- In₃GaTe₄ [I4̄2m, #121], (1 0 0) surface plane, 8.2 Å slab: r2SCAN IP 5.00 eV